According to HSE, the (001) facet of Pr2Ti2O5S2 in I4/mmm, no. 139 (terminated by S over Pr, from the bulk band edges) (remark: 4f levels left out) has an electron affinity of 4.66 eV.